hexagonal niobium diboride (NbB2) (P6/mmm), diffusion of interstitial Au by r2SCAN → magnetic moment of the gold atom in the minimum-energy configuration 0 μ_B, ΔV_rel (ground state) 27.5 Å^3, nearest gold-boron separation in the lowest-energy state 2.05 Å, nearest gold-niobium separation in the lowest-energy state 2.63 Å
decomposition of surface-bound HCOOH to surface-bound HCOO and H on Ru(0001) with 2.0 coadsorbed CH2CHCHCH2 per nm², 1.02 nm² surface supercell by rev-vdW-DF2 (remark: this method missed its lab check on clean surfaces' barriers; any barrier to entering the layer is left out) → TS energy vs. gas-phase reactant -0.73 eV
adsorbed Ni monomer on the clean (001) surface of beta-Mo2N by r²SCAN+rVV10 (remark: this method missed its lab check on metal adatoms; the slab's magnetism may be an artefact) → adatom binding energy relative to the free atom (negative = bound) -4.049 eV
Al–Y co-doped polar o-phase HfO2 (Pca2_1) with Al on 3.12% and Y on 3.12% of cation sites, compensated by vacancies on 1.56% of O sites, unstressed, one Hf30AlYO63 SQS, uniform polarization inversion, polar → tetragonal → reversed polar by PBEsol (remark: the same calculation in r2SCAN+rVV10 missed its lab check; the tetragonal structure is distorted; real films switch at far lower fields) → forward intrinsic coercive field (maximum-slope estimate from the switching path) 17.8 MV/cm, intrinsic E_c from the steepest slope of the path (backward) 14.5 MV/cm
hydroxylated α-Al2O3 (0001) facet with bridge-bonded OH at a surface concentration of 15.3/nm², O atom (in C4FeO4; bonded to C; 2.7 Å above the adsorbate-free surface's top heavy atom; one of 2 alike) of the adsorbed product of the step Fe(CO)5 → Fe(CO)4* + CO, adsorbate coverage of 0.73 per nm² by r²SCAN ΔSCF on r²SCAN+rVV10 geometries (remark: its lab check passed, but had no case like this; the product may have lower forms) → ΔBE_initial(O 1s) vs. substrate peak 3.65 eV
(0001) face of beta-Si3N4 bearing 6.0 fluorine atoms and 6.0 NH groups per square nanometer, etch step (*N)2(*NH)SiF + HF(g) + HF(g) → (*N)(*NH)SiF2 + *NH + HF(g) (HF breaking the Si-N back bond (to *N), with a second HF as the proton's relay), 1.50 nm² supercell by HSE06-D3(BJ)//r²SCAN+rVV10 with a CCSD(T) cluster correction (remark: r2SCAN+rVV10 missed its lab check on barriers; the saddle may be that of another motion) → energy barrier from the adsorbed reactants to the transition state 1.09 eV, E_TS (relative to separated reactants) 0.55 eV, overall E_a (max. rise from any state to a later one, incl. desorption) 1.09 eV
reaction TiCpCl3* → TiCl3* + (Cp)* on Al-terminated γ-TiAl(110) precovered with 3.7 CH3CH(CH2)CH3 per nm², 1.37 nm² surface supercell by optB88-vdW//rev-vdW-DF2 (remark: the same calculation in rev-vdW-DF2 missed its lab check on clean surfaces' barriers; the surface itself rearranges; the layer rearranges into a higher form than its reference, and a lower one may exist; may include a further rebuilding of the surface; no saddle, and the path may rise further) → proposed-path barrier height above the adsorbed initial state 1.75 eV, E_a,app along the proposed path (gas-phase reactant as reference) 1.01 eV
interstitial O defect near the a-Al2O3/β-Ga2O3 interface with (-201) orientation, 4.2 Å into the β-Ga2O3 from interface 1, bonded to 2 O at charge +2, bonded to 3 Ga at charge -2 by r2SCAN (remark: one site in one model; a metastable level in HSE06; the same calculation in HSE06 missed its lab check) → E(0/-1) − E_V(β-Ga2O3) 2.33 eV